Simulation summary

## Fr2NbSeI5 (I4mm)
PBEsol results
Debye temperature from elastic wave velocities: 96.32 K

## TaVMoIr (F-43m)
PBEsol results
Debye temperature from elastic wave velocities: 377.1 K

## CaAgO2 (C2/m)
PBEsol results
Debye temperature from elastic wave velocities: 398.4 K

## GaAl5N5Sb (R3)
r2SCAN results
Debye temperature from elastic wave velocities: 613.1 K

## BeZn4SeTe4 (R3m)
PBEsol results
Debye temperature from elastic wave velocities: 247.8 K

## ZrAuGe (P-6m2)
PBEsol results
Debye temperature from elastic wave velocities: 272.1 K

## CuAl5 (C2/m)
PBEsol results
Debye temperature from elastic wave velocities: 443.5 K

## Ni3As2O8 (P-1)
PBEsol results
Debye temperature from elastic wave velocities: 419.7 K